DFT results

Crystal  Space group  Case  Functional  Result
Pb2SSe  P4mm  Au substituting for Pb (next to 4 S and 2 Se), 12.5% Au  rVV10  a 4.335 Å; lattice parameter c 5.964 Å; average bond length at the dopant site (6 nearest neighbors) 2.990 Å; volume change per atom -3.209 %
BaZnIn3  I4mm, no. 107  magnesium replacing zinc, substitution level 1/5  DFT-HSE06  D(E) averaged from about 0.4 eV below to about 0.4 eV above E_F 0.310 states/eV per atom